DFT results

Within rVV10, H$_{6}$O$_{2}$ICl (space group R3m) is found to have a V/N of 13.8 Å³ per atom.

YScO$_{3}$ (space group Imma) was studied in DFT-PBEsol, where its ΔE relative to Pnma equals 63.19 meV per atom.